First-principles data

Calculations on rocksalt carborundum [Fm-3m, No. 225] with PET-OMAD-S (machine-learned potential) yield an energy per atom referenced to the P63mc structure of 658.1 meV/atom.